First-principles data

O vacancy with added N near the amorphous HfO2/amorphous In2O3 interface, 5.4 Å into the a-HfO2 from interface 1 by HISS (remark: one site in one model; the defect moves or rebonds away from this site; includes a wider rearrangement of the stack; an unsure charge correction; the same calculation in HSE06 missed its lab check) => E(+4/+1) − EV, with EV of amorphous In2O3 2.18 eV